With r²SCAN, we obtain for a (010) slab of VNiGe [P2_1/m] (6.1 Å slab) an E_vac − EF of 4.7 eV.

Calculations on a (11-20) slab of LiBaBi [P6_3/mmc] (5.0 Å slab) with HSE yield a calculated minimum direct band gap of 0.928 eV.

Calculations on the (110) surface of zircon-type ScVO4 [I41/amd] (12.0 Å film) with r²SCAN yield a valence band maximum below the vacuum level of 8.1 eV.

Calculations on an aluminum substitutional on germanium (Al(Ge)) in Ag2FeGeSe4 [Pm] (1 of 4 replaced) with HSE (remark: doubtful: the run may have ended in a false, metastable or unconverged electronic or spin state) yield a substitution energy of -0.9 eV.

Calculations on IrPd5 [P-6m2] with PET-MAD-S 1.6 (machine-learned potential) yield an elastic constant C44 of 40.40 GPa, a Poisson's ratio (Hill) of 0.366, an isotropic aggregate VP of 4.426 km s⁻¹, a vt (polycrystal) of 2.032 km s⁻¹ and a θD^el of 277.6 K.

With r²SCAN, we obtain for Sn5Ge9 [Imm2] a mean density of states in a window of roughly ±0.4 eV centred on EF of 0.070 states/eV per atom.

With MVS, we obtain for Ti4Si2CN [P-3m1] a mean density of states in a window of roughly ±0.4 eV centred on EF of 0.393 states/eV per atom.

Calculations on Ca4PbGeO8 [Cmmm] with r²SCAN (remark: doubtful) yield a directional harmonic mean hole mass ⟨1/mh*⟩⁻¹ of 1.495 m0.